Simulation summary

h-BN (P63/mmc), Mg-for-B substitution adjacent to a C-for-N substitution, at the measured lattice, charge +1, spin 1/2, about Cs symmetry, nucleus: N with 3 B at 1.44 to 1.45 Å, 2.45 Å from the atom with the most spin, mean of 2 alike, the higher in isotropic coupling's size of 2 such / DD-PBE0 on HSE06 geometries / ¹⁴N isotropic hyperfine coupling constant 6.15 MHz / ¹⁴N anisotropic hyperfine constant b (A∥ = a + 2b) 1.91 MHz / quadrupolar coupling constant CQ for nitrogen-14 0.23 MHz / site spin magnetisation (Voronoi-cell integration) 0.031 electrons